Computed values

Crystal & Space group & Case & Theory & Energy relative to the C222 order with 100% unlike pairs [meV/atom] \\
\hline
HfZr$_{2}$TiO$_{8}$ & C222 & C222 atomic arrangement with 50% mixed pairs & GGA-PBEsol & 0.666 \\